First-principles data

We ran r²SCAN on B1-phase AlN with Ca occupying 16.7% and Zr occupying 16.7% of cation sites (stress-free, one quasi-random Al32Ca8Zr8N48 cell) (remark: the same calculation in HSE06 missed its lab check) and found that its theoretical band gap (counting any defect levels) is 1.9 eV.

We ran rev-vdW-DF2 on CH₃CH(CH₃)NC(CH₃)(O)NCH(CH₃)CH₃* → CH₃CH(CH₃)NC(CH₃)O* + CH₃CH(CH₃)N* on Cu(111) and found that its N-C distance in the transition state (breaking bond) is 1.91 Å, its magnitude of the transition state's imaginary frequency (rigid slab) is 363 cm-1, its net Bader charge on the adsorbate in the transition state is -1.21 e and its zero-point correction to the forward barrier is -0.03 eV.

When a surface Al atom (bonded to F and 4 O, and to Cl of the adsorbate; 1.8 Å below the adsorbate-free surface's top heavy atom) beside intact adsorbed SiH2Cl2 on amorphous Al₂O₃ with a surface fluorine density of 7.2 nm⁻² (coverage 0.90 per nm²) is calculated with r2SCAN on r2SCAN+rVV10 geometries (remark: one small patch, and a learned potential made the glass; the surface is metastable, as it has a lower form), the Bader charge of Al (ground state) is 2.52 e and the Bader charge of Al (with the core hole, counting its charge) is 2.92 e.

We ran r2SCAN-D4//ωB97X-D3(BJ) on the gas-phase abstraction Ir(MeCp)(chd) + CH3 → Ir(cyclo[CH2CHCHCHCHCH])(MeCp) + CH4 (chd: 1,3-cyclohexadiene) (remark: the same calculation in ωB97M-V missed its lab check on activation energies) and found that its activation enthalpy at 298 K (from separated reactants, doublet path) is 19.2 kJ/mol.

When the intermediate in the aqueous cleavage of the Si-C bond of Si(OH)3-CH2SiH3 (a cluster model of SiC or SiCO) by water (3 further explicit waters, in pure water, associative path; at this point: adduct) is calculated with B3LYP-D4/C-PCM, the Si-C distance (bond to the leaving group) is 1.894 Å.

We ran LAK on Ta3Be2 in P4/mbm (r2SCAN structure) and found that its mean Fermi velocity is 4.71 ×10⁵ m/s.

When gaseous Nb(NtBu)(NEt2)⁻ (doublet, anion of: (tert-butylimido)(diethylamido)niobium) is calculated with r2SCAN-D4//ωB97X-D3(BJ) (remark: a ground state's spin is unsure), the electronic energy of the quartet relative to the doublet is -0.10 eV.

When the gas-phase ion-pair dissociation e⁻ + SnFCl₂ → SnCl₂⁺ + F⁻ + e⁻ is calculated with CCSD(T)//ωB97X-D3(BJ) (remark: not checked against measurements), the thermochemical threshold energy at 0 K is 9.52 eV.

When cubic Au in Fm3̄m (in shear on (001) along [100], other stresses relaxed) is calculated with r²SCAN (remark: so low a stress is rough, and there may be a later peak), the true shear stress (at 1.4% shear strain) is 0.34 GPa, the true shear stress (at 3.5% shear strain) is 0.77 GPa, the true shear stress (at 4.4% shear strain) is 0.87 GPa, the true shear stress (at 5.2% shear strain) is 0.93 GPa, the true shear stress (at 5.9% shear strain) is 0.95 GPa and the true shear stress (at 6.5% shear strain) is 0.94 GPa.

When the reaction C6H6N* + H2 → aniline + H* at a full inhibitor layer of aniline (bound by aniline → C6H6N* + ½ H2; 2.6 per nm²) on clean Mo(110) surface (1.54 nm² cell) is calculated with r2SCAN+rVV10, the Bader charge of the reacting N atom at the transition state is -1.10 e.

When an O atom (bonded to 4 In; 2.93 Å from the defect) at an O vacancy holding one H (charge +1; as H on metal; the missing O was bonded to 3 In and 1 Zn; nearest metals Zn at 2.0 Å, In at 2.2 Å, In at 2.5 Å, In at 2.5 Å and In at 3.6 Å) in amorphous In-Ga-Zn oxide (In:Ga:Zn = 3:1:2) is calculated with r²SCAN (remark: such values missed their lab check; a learned potential made the glass), the quadrupole coupling C_Q of ¹⁷O is 1.47 MHz and the field-gradient asymmetry η is 0.79.

When CoCp2 adsorbed on hydroxylated monoclinic ZrO2(-111), with 4.5 bridging OH per nm² (coverage 0.75 per nm², intact) is calculated with HSE06-D3//r2SCAN+rVV10 (remark: not checked against measurements), the adsorption energy (negative if bound) is -1.03 eV.